DFT results

| Compound | Space group | Functional | Remark | B/G | Longitudinal sound velocity vL [km/s] | Transverse sound velocity [km/s] | Debye sound velocity vD [km/s] | T_Debye [K] | Theoretical minimum κL [W m-1 K-1] | measured |
|---|---|---|---|---|---|---|---|---|---|---|
| CdGaPr | P-62m, hexagonal | r2SCAN | metallic, and in good metals electrons carry most of the heat | 1.54 | 4.08 | 2.41 | 2.67 | 275 | 0.59 | - |
| FeMg2O8Ta2 | C2/c, monoclinic | r2SCAN+U | - | 2.24 | 5.88 | 3.11 | 3.48 | 462 | 1.3 | - |
| Ga4LiY | P-6m2, hexagonal | r2SCAN | metallic, and in good metals electrons carry most of the heat | 1.24 | 5.02 | 3.13 | 3.45 | 389 | 0.90 | - |
| YPdAl6 | P4/mmm | r2SCAN | metallic, and in good metals electrons carry most of the heat | 1.87 | 6.39 | 3.57 | 3.98 | 446 | 1.1 | - |
| BaSrPt2Sn4 | Amm2 | r2SCAN | metallic, and in good metals electrons carry most of the heat | 2.60 | 3.25 | 1.64 | 1.84 | 183 | 0.41 | - |
| Y3ZrP4 | Cmmm | r2SCAN | metallic, and in good metals electrons carry most of the heat | 1.42 | 6.55 | 3.95 | 4.37 | 467 | 1.0 | - |
| CrNiO12V4 | P1, triclinic | r2SCAN+U | - | 2.15 | 5.88 | 3.15 | 3.52 | 445 | 1.2 | - |
| wurtzite mercuric selenide | - | r2SCAN+rVV10 | - | 4.34 | 2.94 | 1.24 | 1.40 | 135 | 0.32 | HgSe (F-43m): Debye temperature = 151 K |
| CaF5Mo | P21/c, monoclinic | r2SCAN+U | - | 1.91 | 4.48 | 2.49 | 2.77 | 331 | 0.85 | - |
| NbTi2Zr | P4/mmm, tetragonal | r2SCAN | metallic, and in good metals electrons carry most of the heat | 3.46 | 4.97 | 2.27 | 2.56 | 284 | 0.74 | - |
| N2ScV | R-3m, rhombohedral | r2SCAN | - | 1.32 | 9.66 | 5.92 | 6.54 | 903 | 2.6 | - |
| KO2Yb | P63/mmc, hexagonal | r2SCAN | - | 1.67 | 5.00 | 2.89 | 3.20 | 384 | 0.97 | - |
| BiCl6Li2Rb | R-3, rhombohedral | r2SCAN+rVV10 | - | 2.01 | 3.08 | 1.68 | 1.88 | 181 | 0.38 | - |
| La2Co3Si5 | Ibam | r2SCAN | metallic, and in good metals electrons carry most of the heat | 1.74 | 6.04 | 3.44 | 3.82 | 451 | 1.1 | - |
| DyNi10Si2 | P4/nmm, tetragonal | r2SCAN | metallic, and in good metals electrons carry most of the heat | 2.25 | 5.81 | 3.07 | 3.43 | 450 | 1.3 | - |
| NiP4 | P21/c, monoclinic | r2SCAN | metallic, and in good metals electrons carry most of the heat | 1.64 | 6.69 | 3.88 | 4.31 | 519 | 1.3 | - |
| Sc2TiNiCu2Al3 | Amm2 | r2SCAN | metallic, and in good metals electrons carry most of the heat | 2.20 | 6.28 | 3.34 | 3.73 | 445 | 1.2 | - |
| VRuIrZn | F-43m | r2SCAN | metallic, and in good metals electrons carry most of the heat | 2.14 | 5.81 | 3.12 | 3.48 | 437 | 1.2 | - |
| Al3Ba2In4Mg | P-4m2, tetragonal | r2SCAN | metallic, and in good metals electrons carry most of the heat | 1.47 | 4.10 | 2.45 | 2.71 | 269 | 0.55 | - |
| AuGa4Y5 | P4/mmm, tetragonal | r2SCAN | metallic, and in good metals electrons carry most of the heat | 2.11 | 4.24 | 2.28 | 2.55 | 268 | 0.61 | - |
| Ca4MgSn3 | I4/mcm, tetragonal | r2SCAN | metallic, and in good metals electrons carry most of the heat | 2.03 | 4.08 | 2.22 | 2.48 | 242 | 0.51 | - |
| Ca2NSbSr | P4/mmm, tetragonal | r2SCAN | - | 1.19 | 5.46 | 3.44 | 3.79 | 388 | 0.81 | - |
| Se2S | P21 | r2SCAN+rVV10 | - | 1.77 | 2.75 | 1.56 | 1.74 | 173 | 0.37 | - |
| B4LaNi | I4/mmm, tetragonal | r2SCAN | metallic, and in good metals electrons carry most of the heat | 1.25 | 7.84 | 4.88 | 5.38 | 722 | 2.0 | - |
| Mo3Sc | Immm, orthorhombic | r2SCAN | metallic, and in good metals electrons carry most of the heat | 2.72 | 5.75 | 2.85 | 3.20 | 374 | 0.98 | - |
| CaCuNi | Cm, monoclinic | r2SCAN | metallic, and in good metals electrons carry most of the heat | 2.38 | 4.79 | 2.49 | 2.78 | 322 | 0.82 | - |
| Sc2Pd4GaSi | Amm2 | r2SCAN | metallic, and in good metals electrons carry most of the heat | 2.62 | 5.24 | 2.64 | 2.96 | 348 | 0.91 | - |
| Gd8Rh5C12 | C2/m | r2SCAN | metallic, and in good metals electrons carry most of the heat | 1.95 | 4.76 | 2.62 | 2.92 | 352 | 0.91 | - |
| CsNiI3 | P63/mmc | r2SCAN+U+rVV10 | - | 2.32 | 2.28 | 1.19 | 1.33 | 119 | 0.23 | - |
| P10Zn7 | Fdd2, orthorhombic | r2SCAN | - | 1.60 | 5.78 | 3.37 | 3.74 | 425 | 1.0 | - |
| Bi2NiY6 | P-62m, hexagonal | r2SCAN+rVV10 | metallic, and in good metals electrons carry most of the heat | 1.67 | 4.08 | 2.35 | 2.61 | 257 | 0.53 | - |
| Sr4SnSi3 | Pmm2 | r2SCAN | metallic, and in good metals electrons carry most of the heat | 1.40 | 4.67 | 2.82 | 3.12 | 300 | 0.60 | - |